{"compound": "single Hf atom on S-deficient freestanding monolayer 1T-SnS2, one S atom removed from the top surface", "system": "in its adsorbed configuration, reached from the upper face", "method": "r2SCAN+rVV10", "Hirshfeld moment of Hf [μB]": 0.00, "net spin moment [μB]": 0}
{"compound": "single hafnium atom on free-standing graphene with a V2(555-777) defect", "system": "transition state for permeation through the layer", "method": "r2SCAN+rVV10", "remark": "the spin state depends on the k-mesh", "Hirshfeld moment of Hf [μB]": 0.00, "net spin moment [μB]": 0}